Simulation summary

| compound | symmetry | theory | V/N [Å³ per atom] |
|---|---|---|---|
| As2TeSe2 | Cm | HSE06+D3 | 25 |